Computed values

When Tl2ZrCl4IBr [Cm] ((001) plane strained biaxially by +4.5%) is calculated with LDA, the theoretical smallest direct gap is 2.566 eV. When diamond (carbon) ((110) plane strained biaxially by -3%) is calculated with HSE06, the theoretical smallest direct gap is 6.577 eV. When unstrained C (diamond, Fd-3m) is measured, the smallest direct gap is 7.3 eV (298 K).